According to DFT-r2SCAN, Fe1 Ir5 (Cmmm) has a computed band gap with SOC of 0.00 eV.
At the DFT-HSE06 level, Ca1 O12 Sr3 Ti4 (C2) shows a computed band gap with SOC of 3.62 eV.
At the DFT-r2SCAN level, Fe1 Hf4 Rh3 (P4/mmm) shows a computed band gap with SOC of 0.00 eV.
According to r2SCAN+rVV10, Ca1 Eu2 Te3 (P-3m1) has a computed band gap with SOC of 0.00 eV.
According to DFT-r2SCAN, La2NiSn (Pnma) has a computed band gap with SOC of 0.00 eV.
At the DFT-r2SCAN level, Co1 Pt3 Rh12 (P4/mmm) shows a computed band gap with SOC of 0.00 eV.
At the DFT-HSE06 level, TiTeS (P21/m) shows a computed band gap with SOC of 0.00 eV.
According to DFT-r2SCAN, Am1 Mn1 S3 (Pnma) has a computed band gap with SOC of 0.00 eV.
At the r2SCAN+rVV10 level, La6 Sr1 Te8 (Fm-3m) shows a computed band gap with SOC of 0.00 eV.
According to DFT-r2SCAN, Au1 Ca1 In4 (Cmcm) has a computed band gap with SOC of 0.00 eV.
According to r2SCAN+rVV10, As2 Ge5 Te8 (C2/m) has a computed band gap with SOC of 0.00 eV.
According to DFT-r2SCAN, Au5 Hf1 (C2/m) has a computed band gap with SOC of 0.00 eV.
According to DFT-r2SCAN, Al1 Cu1 Pd1 Pt1 (Pmmm) has a computed band gap with SOC of 0.00 eV.
According to DFT-r2SCAN, Ge2 Ir1 Sc6 (P-62m) has a computed band gap with SOC of 0.00 eV.
According to DFT-r2SCAN, Hg1 Pt1 Pu1 (Cmcm) has a computed band gap with SOC of 0.00 eV.
According to DFT-r2SCAN, Ag2 Au9 Sn1 (P4/mmm) has a computed band gap with SOC of 0.00 eV.
According to DFT-HSE06, In2 S1 (R-3m) has a computed band gap with SOC of 0.00 eV.
According to DFT-r2SCAN, Ag1 Au1 Se2 (P2<sub>1</sub>/c) has a computed band gap with SOC of 0.00 eV.
According to DFT-r2SCAN, Ce2PtP2O (C2/m) has a computed band gap with SOC of 0.00 eV.
At the DFT-r2SCAN level, C3 Ga3 Hf4 Ta2 (C2/c) shows a computed band gap with SOC of 0.00 eV.
According to DFT-r2SCAN, C1 Hf1 Sn1 Ta1 (P-3m1) has a computed band gap with SOC of 0.00 eV.
According to DFT-HSE06, La2Ni4Sb3P (P-4m2) has a computed band gap with SOC of 0.00 eV.
According to DFT-r2SCAN, Li3 Sb2 Sm1 (P-3m1) (remark: 4f levels left out) has a computed band gap with SOC of 0.00 eV.
According to DFT-r2SCAN, B7 Sc3 W1 (Cmcm) has a computed band gap with SOC of 0.00 eV.